First-principles data

Task: estimate the GGA-PBEsol result for NbPS(001) surface (Immm, No. 71) (6.0 Å film).
Answer: mean distance to the nearest neighbour 2.420 Å, distance between the film's outermost nuclei 4.706 Å and shortest distance between two atoms 2.218 Å

Q: What does PBE+D3(BJ) give for a sheet of ZnSiCS (R3m) (1 layer)?
A: The density of states within about 0.2 eV of the Fermi level is 0.274 states/eV per atom.

Q: What does SCAN give for Pt₂HfS₆ (P3̄1m, No. 162)?
A: The electron effective mass is 1.10 electron masses.

Task: estimate the r²SCAN result for the (001) surface of Si (C2/m) (4.7 Å film, hydrogen-capped).
Answer: electron affinity 3.34 eV

Task: estimate the DFT-LDA result for Pd₃Pt₃La₂ (P4̄m2, No. 115) (remark: doubtful: the average over energy may be far from the value at the Fermi level itself, and can even change the other way).
Answer: density of states within about 0.4 eV of the Fermi level 0.379 states/eV per atom

Task: estimate the PBE+D3(BJ) result for a sheet of MgH4ZnO4 (P2/m) (2 layers).
Answer: cleavage energy 0.60 J/m²

Q: What does r²SCAN give for an antimony atom occupying a silicon lattice site (Sb(Si)) (site 1 of 3) in NbSiC₂ (P3m1, No. 156) (1 in 9)?
A: The lattice constant a is 3.235 Å, the lattice constant c is 16.62 Å, the mean distance from the doped site to its 4 nearest neighbours is 2.160 Å and the change in volume per atom is 2.229 %.

Task: estimate the DFT-LDA result for the (111) surface of vacancy-ordered double perovskite Rb2SnBr6 (Fm-3m) (18.4 Å film).
Answer: electron affinity 5.23 eV

Task: estimate the GGA-PBE result for a zirconium atom occupying a hafnium lattice site (Zr(Hf)) in Ti₂HfN₃ (I4/mmm, No. 139) (1 in 5).
Answer: density of states within about 0.4 eV of the Fermi level 0.381 states/eV per atom

Task: estimate the DFT-LDA result for alpha-cristobalite-like carbon dioxide(100) surface (P4₁2₁2, No. 92) (8.0 Å film).
Answer: mean distance to the nearest neighbour 1.305 Å, distance between the film's outermost nuclei 7.051 Å and shortest distance between two atoms 1.188 Å

Task: estimate the r²SCANh result for ordered Ga₀.₂₅Sc₀.₇₅N (Cmmm, No. 65).
Answer: calculated band gap 1.59 eV

Task: estimate the r²SCAN+rVV10 result for MoTa₂Si₆(001) surface (C222, No. 21) (19.6 Å film).
Answer: density of states within about 0.2 eV of the Fermi level 0.460 states/eV per atom

Q: What does MACE-MPA-0+D3(BJ) (machine-learned potential) give for HfSi₂GeO₈ (P1̄, No. 2)?
A: The formation energy is -2.78 eV per atom.

Task: estimate the GGA-PBE result for ordered Si₀.₇₅Ge₀.₂₅C (P4̄3m, No. 215).
Answer: mean electronic relative permittivity 7.338, long-wavelength refractive index (mean over directions) 2.709 and birefringence (extraordinary less ordinary index) 0.000

Task: estimate the GGA-PBE result for the (11-20) surface of Ga2S3 (R-3) (9.3 Å film) (remark: doubtful: the cells may differ in a second way, such as a distortion that only some of them made, so their differences needn't come from the stated change).
Answer: electron affinity 5.22 eV

Q: What does GGA-PBE give for CuSc₃S₃Se₂ (P6̄2m, No. 189)?
A: The elastic constant C33 is 55.29 GPa, the elastic constant C44 is 0.35 GPa and the Poisson's ratio (Hill average) is 0.462.

Task: estimate the SCAN result for a neutral tellurium monovacancy (V(Te)) (3-fold site) in ordered Sb₂Se₁.₅Te₁.₅ (P1̄, No. 2) (30-atom cell, from the pure elements) (remark: doubtful: it includes the strain energy of another functional's geometry).
Answer: formation energy 1.40 eV

Q: What does GGA-PBE give for the (0001) surface of WPb2 (P6222) (10.2 Å film)?
A: The mean distance to the nearest neighbour is 2.871 Å, the distance between the film's outermost nuclei is 8.175 Å and the shortest distance between two atoms is 2.724 Å.

Q: What does PBE+D3 give for the (110) surface of tetragonal SiS2 (I-42d) (13.4 Å film)?
A: The calculated smallest direct gap is 2.506 eV.

Q: What does GGA-PBEsol give for the (001) surface of B33 HfNi (Cmcm) (6.0 Å film)?
A: The calculated band gap is 0.00 eV.

Task: estimate the r²SCAN result for ordered LuAl₀.₅Ga₀.₅B₄(010) surface (Amm2, No. 38) (4.6 Å film).
Answer: surface energy 2.72 J/m²

Q: What does GGA-PBEsol give for Fe₂Mn (P3̄m1, No. 164)?
A: The density of states within about 0.2 eV of the Fermi level is 1.285 states/eV per atom, the mean Fermi velocity is 2.778 10⁵ m/s, the spin polarisation near the Fermi level is 46.30 % and the largest spin moment on one atom is 1.969 μB.

Q: What does GGA-PBEsol give for a neutral magnesium monovacancy (V(Mg)) (4-fold site) in trimagnesium diphosphide (Mg₃P₂) (P3̄m1, No. 164) (30-atom cell, Mg-rich)?
A: The formation energy is 3.09 eV.

Task: estimate the AM05 result for GeSiCSn(112̄0) surface (P3m1, No. 156) (7.4 Å film).
Answer: ionization energy 4.45 eV

Task: estimate the GGA-PBEsol result for oP10-chromium tetraboride.
Answer: density of states within about 0.4 eV of the Fermi level 0.117 states/eV per atom

Task: estimate the GGA-PBEsol result for a neutral indium monovacancy (V(In)) in Al₃In₂ScN₆ (P31m, No. 157) (36-atom cell) (remark: doubtful).
Answer: largest spin moment on one atom 0.463 μB

Task: estimate the GGA-PBEsol result for a gallium atom occupying a magnesium lattice site (Ga(Mg)) in Al₃Mg (Cmmm, No. 65) (1 in 8) (remark: doubtful).
Answer: density of states within about 0.4 eV of the Fermi level 0.347 states/eV per atom

Q: What does GGA-PBEsol give for a (110)-oriented slab of AgNi (about 8 Å thick, with Au for the outermost Ag)?
A: The mean distance to the nearest neighbour is 2.568 Å, the height between the outermost atoms is 6.641 Å and the distance from a replaced site to the nearest atom of the rest of the film is 2.544 Å.

Q: What does r²SCAN give for Sn₃TiS₄Se₄ (C2/m, No. 12)?
A: The mean distance from Se to its 4 nearest neighbours is 2.898 Å.

Task: estimate the GGA-PBE result for O substituting for N in Ta2CN (P3m1) (under -3% of biaxial strain in the (0001) plane, 25% O).
Answer: lattice constant a 3.166 Å, lattice constant c 6.124 Å, mean distance from the doped site to its 4 nearest neighbours 2.183 Å and change in volume per atom 0.895 %

Task: estimate the r²SCAN result for AlMo₃(010) surface (Immm, No. 71) (8.8 Å film).
Answer: density of states within about 0.2 eV of the Fermi level 0.780 states/eV per atom

Q: What does HSE give for MnFe2Al (I4/mmm)?
A: The calculated widest gap near the Fermi level is 0.241 eV, the calculated gap between filled and empty levels is 0.241 eV and the largest spin moment on one atom is 3.069 μB.